a-InGaZnO4 (cooling rate 270 K/ps), Zn atom (bonded to 5 O; 2.65 Å from the defect) at interstitial H (charge +1; as a hydroxyl; nearest metals Ga at 2.6 Å, Zn at 2.7 Å, In at 2.7 Å, In at 3.0 Å and In at 3.0 Å) by r2SCAN (remark: not checked against measurements; a learned potential made the glass; includes a lasting rearrangement of the glass; without the cell's charged background, about 0.2 eV higher per unit of positive charge; with the core hole its sign may differ) → Zn 1s binding energy shift without final-state effects, relative to the Zn average in the defect-free film 0.53 eV, defect-induced initial-state shift in the Zn 1s binding energy of the same atom 0.12 eV
amorphous phase of In-Ga-Zn-O with 5:1:3 cation stoichiometry, Zn atom (bonded to 4 O; to 5 O without the defect; 2.29 Å from the defect) at an O vacancy (charge +2; the missing O was bonded to 1 In, 1 Ga and 2 Zn; nearest metals Zn at 2.0 Å, Zn at 2.3 Å, In at 2.6 Å, Ga at 2.9 Å and Ga at 3.2 Å) by r2SCAN (remark: not checked against measurements; a learned potential made the glass; includes a lasting rearrangement of the glass; without the cell's charged background, about 0.2 eV higher per unit of positive charge; with the core hole its sign may differ) → Zn 1s binding energy shift without final-state effects, relative to the Zn average in the defect-free film -0.16 eV, defect-induced initial-state shift in the Zn 1s binding energy of the same atom 0.40 eV
amorphous phase of In-Ga-Zn-O with 5:1:6 cation stoichiometry, Zn atom (neighbours O at 1.95, 1.96 and 2.06 Å; H at 1.69 Å; nearest metal Zn at 2.74 Å; 1.69 Å from the defect) at an O vacancy holding one H (charge +1; as H on metal; the missing O was bonded to 2 In and 2 Zn; nearest metals Zn at 2.2 Å, In at 2.2 Å, Zn at 2.6 Å, Zn at 2.6 Å and In at 2.7 Å) by r2SCAN (remark: not checked against measurements; a learned potential made the glass; without the cell's charged background, about 0.2 eV higher per unit of positive charge; with the core hole its sign may differ) → Zn 1s binding energy shift without final-state effects, relative to the Zn average in the defect-free film 0.63 eV, defect-induced initial-state shift in the Zn 1s binding energy of the same atom 0.47 eV
amorphous In-Ga-Zn oxide (In:Ga:Zn = 1:3:6), Zn atom (bonded to 4 O; 3.62 Å from the defect) (the higher in shift of 2 such) at interstitial H (charge +1; as a hydroxyl; nearest metals Zn at 2.2 Å, Zn at 2.4 Å, Zn at 2.4 Å, Ga at 2.6 Å and Zn at 2.8 Å) by r2SCAN (remark: not checked against measurements; a learned potential made the glass; includes a lasting rearrangement of the glass; without the cell's charged background, about 0.2 eV higher per unit of positive charge; with the core hole its sign may differ) → Zn 1s binding energy shift without final-state effects, relative to the Zn average in the defect-free film 0.71 eV, defect-induced initial-state shift in the Zn 1s binding energy of the same atom -0.04 eV
amorphous In-Ga-Zn oxide (In:Ga:Zn = 3:1:1), Zn atom (bonded to 3 O; to 4 O without the defect; 2.67 Å from the defect) at an O vacancy holding two H (charge +2; as one H on metal and a hydroxyl; the missing O was bonded to 2 In and 2 Zn; nearest metals In at 2.0 Å, Zn at 2.2 Å, In at 2.4 Å, Zn at 2.7 Å and Zn at 3.1 Å) by r2SCAN (remark: not checked against measurements; a learned potential made the glass; without the cell's charged background, about 0.2 eV higher per unit of positive charge; with the core hole its sign may differ) → Zn 1s binding energy shift without final-state effects, relative to the Zn average in the defect-free film 0.73 eV, defect-induced initial-state shift in the Zn 1s binding energy of the same atom 0.81 eV
amorphous phase of In-Ga-Zn-O with 1:3:2 cation stoichiometry, Zn atom (bonded to 4 O; 3.51 Å from the defect) at interstitial H (charge -1; as H on metal; nearest metals Ga at 1.5 Å, Zn at 2.5 Å, In at 2.5 Å, Ga at 3.0 Å and Zn at 3.4 Å) by r2SCAN (remark: not checked against measurements; a learned potential made the glass; usually not the lowest form at this charge; without the cell's charged background, about 0.2 eV higher per unit of positive charge; with the core hole its sign may differ) → Zn 1s binding energy shift without final-state effects, relative to the Zn average in the defect-free film -0.23 eV, defect-induced initial-state shift in the Zn 1s binding energy of the same atom 0.00 eV
amorphous In-Ga-Zn oxide (In:Ga:Zn = 2:1:3), Zn atom (bonded to 4 O; 3.04 Å from the defect) at interstitial H (charge -1; as H on metal; nearest metals Zn at 1.7 Å, In at 2.0 Å, Zn at 3.0 Å, In at 3.0 Å and Zn at 3.5 Å) by r2SCAN (remark: not checked against measurements; a learned potential made the glass; usually not the lowest form at this charge; without the cell's charged background, about 0.2 eV higher per unit of positive charge; with the core hole its sign may differ) → Zn 1s binding energy shift without final-state effects, relative to the Zn average in the defect-free film 0.21 eV, defect-induced initial-state shift in the Zn 1s binding energy of the same atom -0.10 eV
amorphous phase of In-Ga-Zn-O with 2:1:2 cation stoichiometry, Zn atom (bonded to 5 O; 3.81 Å from the defect) at an O vacancy (charge +2; the missing O was bonded to 2 In and 2 Zn; nearest metals In at 2.4 Å, Zn at 2.7 Å, In at 2.8 Å, Zn at 3.2 Å and In at 3.6 Å) by r2SCAN (remark: not checked against measurements; a learned potential made the glass; includes a lasting rearrangement of the glass; without the cell's charged background, about 0.2 eV higher per unit of positive charge; with the core hole its sign may differ) → Zn 1s binding energy shift without final-state effects, relative to the Zn average in the defect-free film 0.14 eV, defect-induced initial-state shift in the Zn 1s binding energy of the same atom -0.11 eV
amorphous In-Zn oxide (In:Zn = 1:2), Zn atom (bonded to 4 O; 3.94 Å from the defect) (the higher in shift of 2 such) at an O vacancy holding two H (charge +2; as one H on metal and a hydroxyl; the missing O was bonded to 2 In and 2 Zn; nearest metals Zn at 2.0 Å, In at 2.1 Å, In at 2.6 Å, Zn at 3.0 Å and Zn at 3.0 Å) by r2SCAN (remark: not checked against measurements; a learned potential made the glass; without the cell's charged background, about 0.2 eV higher per unit of positive charge; with the core hole its sign may differ) → Zn 1s binding energy shift without final-state effects, relative to the Zn average in the defect-free film 0.35 eV, defect-induced initial-state shift in the Zn 1s binding energy of the same atom 0.00 eV
amorphous phase of In-Ga-Zn-O with 2:1:1 cation stoichiometry, Zn atom (bonded to 4 O and 1 H; to 4 O without the defect; 1.87 Å from the defect) at interstitial H (charge -1; as H on metal; nearest metals In at 1.8 Å, Zn at 1.9 Å, Zn at 1.9 Å, Zn at 2.3 Å and Ga at 3.2 Å) by r2SCAN (remark: not checked against measurements; a learned potential made the glass; usually not the lowest form at this charge; without the cell's charged background, about 0.2 eV higher per unit of positive charge; with the core hole its sign may differ) → Zn 1s binding energy shift without final-state effects, relative to the Zn average in the defect-free film -0.11 eV, defect-induced initial-state shift in the Zn 1s binding energy of the same atom -0.12 eV
non-crystalline Ga-Zn oxide of metal composition Ga:Zn = 1:2, Zn atom (bonded to 3 O and 1 H; to 5 O without the defect; 1.78 Å from the defect) at an O vacancy holding two H (charge 0; as two H on metals; the missing O was bonded to 2 Ga and 1 Zn; nearest metals Ga at 1.8 Å, Zn at 2.0 Å, Zn at 2.5 Å, Zn at 2.6 Å and Zn at 3.5 Å) by r2SCAN (remark: not checked against measurements; a learned potential made the glass; includes a lasting rearrangement of the glass; with the core hole its sign may differ) → Zn 1s binding energy shift without final-state effects, relative to the Zn average in the defect-free film 0.34 eV, defect-induced initial-state shift in the Zn 1s binding energy of the same atom 0.34 eV
non-crystalline In-Zn oxide of metal composition In:Zn = 1:3, Zn atom (bonded to 4 O; 2.85 Å from the defect) at interstitial H (charge -1; as H on metal; nearest metals Zn at 1.6 Å, Zn at 1.9 Å, In at 2.7 Å, Zn at 2.9 Å and Zn at 2.9 Å) by r2SCAN (remark: not checked against measurements; a learned potential made the glass; usually not the lowest form at this charge; includes a lasting rearrangement of the glass; without the cell's charged background, about 0.2 eV higher per unit of positive charge; with the core hole its sign may differ) → Zn 1s binding energy shift without final-state effects, relative to the Zn average in the defect-free film 0.29 eV, defect-induced initial-state shift in the Zn 1s binding energy of the same atom 0.06 eV
non-crystalline In-Zn oxide of metal composition In:Zn = 1:1, Zn atom (bonded to 4 O; 2.00 Å from the defect) at an O vacancy (charge 0; the missing O was bonded to 2 In and 1 Zn; nearest metals In at 1.7 Å, Zn at 2.0 Å, In at 2.2 Å, In at 3.1 Å and Zn at 3.8 Å) by r2SCAN (remark: not checked against measurements; a learned potential made the glass; with the core hole its sign may differ) → Zn 1s binding energy shift without final-state effects, relative to the Zn average in the defect-free film 0.30 eV, defect-induced initial-state shift in the Zn 1s binding energy of the same atom 0.47 eV
non-crystalline Ga-Zn oxide of metal composition Ga:Zn = 5:1, Zn atom (bonded to 4 O; to 5 O without the defect; 2.77 Å from the defect) at interstitial H (charge -1; as a hydroxyl; nearest metals Ga at 2.3 Å, Zn at 2.8 Å, Ga at 3.0 Å, Ga at 3.1 Å and Ga at 3.1 Å) by r2SCAN (remark: not checked against measurements; a learned potential made the glass; metals trap two of the electrons, and in HSE06 such forms are almost never as stable as charge +1; without the cell's charged background, about 0.2 eV higher per unit of positive charge; with the core hole its sign may differ) → Zn 1s binding energy shift without final-state effects, relative to the Zn average in the defect-free film 0.17 eV, defect-induced initial-state shift in the Zn 1s binding energy of the same atom 0.21 eV
amorphous phase of In-Ga-Zn-O with 4:2:3 cation stoichiometry, Zn atom (bonded to 4 O; 3.92 Å from the defect) at interstitial H (charge -1; as H on metal; nearest metals In at 1.8 Å, In at 2.0 Å, Ga at 2.1 Å, In at 2.6 Å and In at 3.5 Å) by r2SCAN (remark: not checked against measurements; a learned potential made the glass; usually not the lowest form at this charge; without the cell's charged background, about 0.2 eV higher per unit of positive charge; with the core hole its sign may differ) → Zn 1s binding energy shift without final-state effects, relative to the Zn average in the defect-free film -0.22 eV, defect-induced initial-state shift in the Zn 1s binding energy of the same atom -0.05 eV
amorphous In-Ga-Zn oxide (In:Ga:Zn = 10:1:1), Zn atom (bonded to 3 O; to 4 O without the defect; 2.94 Å from the defect) at interstitial H (charge -1; as a hydroxyl; nearest metals In at 2.6 Å, Zn at 2.6 Å, In at 2.7 Å, In at 2.8 Å and Zn at 2.9 Å) by r2SCAN (remark: not checked against measurements; a learned potential made the glass; it may ionize in a larger cell; metals trap two of the electrons, and in HSE06 such forms are almost never as stable as charge +1; without the cell's charged background, about 0.2 eV higher per unit of positive charge; with the core hole its sign may differ) → Zn 1s binding energy shift without final-state effects, relative to the Zn average in the defect-free film 0.56 eV, defect-induced initial-state shift in the Zn 1s binding energy of the same atom 0.30 eV
amorphous phase of In-Ga-Zn-O with 4:1:1 cation stoichiometry, Zn atom (bonded to 4 O; to 5 O without the defect; 2.74 Å from the defect) at an O vacancy (charge +2; the missing O was bonded to 2 In, 1 Ga and 1 Zn; nearest metals Ga at 2.3 Å, In at 2.3 Å, In at 2.5 Å, Zn at 2.7 Å and In at 3.6 Å) by r2SCAN (remark: not checked against measurements; a learned potential made the glass; includes a lasting rearrangement of the glass; without the cell's charged background, about 0.2 eV higher per unit of positive charge; with the core hole its sign may differ) → Zn 1s binding energy shift without final-state effects, relative to the Zn average in the defect-free film 0.39 eV, defect-induced initial-state shift in the Zn 1s binding energy of the same atom 0.32 eV
non-crystalline In-Zn oxide of metal composition In:Zn = 2:1, Zn atom (bonded to 4 O; 3.26 Å from the defect) at an O vacancy (charge +2; the missing O was bonded to 3 In; nearest metals In at 2.2 Å, In at 2.4 Å, In at 2.6 Å, In at 3.2 Å and Zn at 3.3 Å) by r2SCAN (remark: not checked against measurements; a learned potential made the glass; without the cell's charged background, about 0.2 eV higher per unit of positive charge; with the core hole its sign may differ) → Zn 1s binding energy shift without final-state effects, relative to the Zn average in the defect-free film 0.11 eV, defect-induced initial-state shift in the Zn 1s binding energy of the same atom 0.09 eV
amorphous phase of In-Ga-Zn-O with 1:1:2 cation stoichiometry, Zn atom (bonded to 4 O; 3.59 Å from the defect) at interstitial H (charge +1; as a hydroxyl; nearest metals Zn at 2.3 Å, Zn at 2.5 Å, Ga at 2.5 Å, In at 2.9 Å and Ga at 3.0 Å) by r2SCAN (remark: not checked against measurements; a learned potential made the glass; without the cell's charged background, about 0.2 eV higher per unit of positive charge; with the core hole its sign may differ) → Zn 1s binding energy shift without final-state effects, relative to the Zn average in the defect-free film 0.06 eV, defect-induced initial-state shift in the Zn 1s binding energy of the same atom 0.07 eV
amorphous phase of In-Ga-Zn-O with 3:1:2 cation stoichiometry, Zn atom (bonded to 5 O; to 3 O without the defect; 3.44 Å from the defect) at interstitial H (charge -1; as a hydroxyl; nearest metals Ga at 2.5 Å, In at 2.8 Å, Zn at 2.8 Å, Zn at 3.2 Å and Ga at 3.3 Å) by r2SCAN (remark: not checked against measurements; a learned potential made the glass; it may ionize in a larger cell; metals trap two of the electrons, and in HSE06 such forms are almost never as stable as charge +1; without the cell's charged background, about 0.2 eV higher per unit of positive charge; with the core hole its sign may differ) → Zn 1s binding energy shift without final-state effects, relative to the Zn average in the defect-free film 0.29 eV, defect-induced initial-state shift in the Zn 1s binding energy of the same atom -0.44 eV
amorphous Ga-Zn oxide (Ga:Zn = 1:5), Zn atom (neighbours O at 1.88, 1.96 and 2.02 Å; H at 1.66 Å; nearest metal Zn at 2.84 Å; 1.66 Å from the defect) at an O vacancy holding one H (charge -1; as H on metal; the missing O was bonded to 1 Ga and 3 Zn; nearest metals Zn at 1.4 Å, Zn at 1.9 Å, Zn at 2.0 Å, Ga at 2.3 Å and Zn at 3.3 Å) by r2SCAN (remark: not checked against measurements; a learned potential made the glass; it may ionize in a larger cell; metals trap two of the electrons, and in HSE06 such forms are almost never as stable as charge +1; without the cell's charged background, about 0.2 eV higher per unit of positive charge; with the core hole its sign may differ) → Zn 1s binding energy shift without final-state effects, relative to the Zn average in the defect-free film 0.27 eV, defect-induced initial-state shift in the Zn 1s binding energy of the same atom 0.87 eV
amorphous phase of In-Ga-Zn-O with 1:2:1 cation stoichiometry, Zn atom (bonded to 5 O; to 4 O without the defect; 3.62 Å from the defect) at an O vacancy holding one H (charge +1; as H on metal; the missing O was bonded to 1 In, 1 Ga and 1 Zn; nearest metals Ga at 1.8 Å, In at 2.1 Å, Zn at 2.5 Å, Ga at 2.8 Å and Zn at 3.4 Å) by r2SCAN (remark: not checked against measurements; a learned potential made the glass; without the cell's charged background, about 0.2 eV higher per unit of positive charge; with the core hole its sign may differ) → Zn 1s binding energy shift without final-state effects, relative to the Zn average in the defect-free film -0.10 eV, defect-induced initial-state shift in the Zn 1s binding energy of the same atom 0.19 eV
amorphous phase of In-Ga-Zn-O with 1:1:4 cation stoichiometry, Zn atom (bonded to 4 O; 3.59 Å from the defect) at interstitial H (charge +1; as a hydroxyl; nearest metals Zn at 2.5 Å, Zn at 2.5 Å, Zn at 2.6 Å, Zn at 2.7 Å and Ga at 3.2 Å) by r2SCAN (remark: not checked against measurements; a learned potential made the glass; without the cell's charged background, about 0.2 eV higher per unit of positive charge; with the core hole its sign may differ) → Zn 1s binding energy shift without final-state effects, relative to the Zn average in the defect-free film -0.13 eV, defect-induced initial-state shift in the Zn 1s binding energy of the same atom 0.06 eV
non-crystalline In-Zn oxide of metal composition In:Zn = 1:5, Zn atom (bonded to 3 O and 1 H; to 4 O without the defect; 1.81 Å from the defect) at an O vacancy holding one H (charge +1; as H on metal; the missing O was bonded to 4 Zn; nearest metals Zn at 2.0 Å, Zn at 2.1 Å, Zn at 2.2 Å, Zn at 2.6 Å and Zn at 3.6 Å) by r2SCAN (remark: not checked against measurements; a learned potential made the glass; includes a lasting rearrangement of the glass; without the cell's charged background, about 0.2 eV higher per unit of positive charge; with the core hole its sign may differ) → Zn 1s binding energy shift without final-state effects, relative to the Zn average in the defect-free film 0.74 eV, defect-induced initial-state shift in the Zn 1s binding energy of the same atom 0.46 eV